## GeTe, two-dimensional (2D) nanosheet
SCAN results
calculated smallest valence-to-conduction band gap at the same k-point: 0.746 eV

## Co4GeSi3 (space group Pmc2_1, #26)
DFT (PBEsol) results
formation enthalpy: -0.53 eV/atom

## Ga2SeTe, two-dimensional (2D) nanosheet, +1% uniaxial strain along a shortest lattice vector
HSE06@PBE results
remark: doubtful
electron affinity (EA): 4.18 eV

## Sb2Se2Te, two-dimensional (2D) nanosheet, +1.5% biaxial strain in its plane
HSE06 hybrid DFT results
calculated smallest valence-to-conduction band gap at the same k-point: 1.300 eV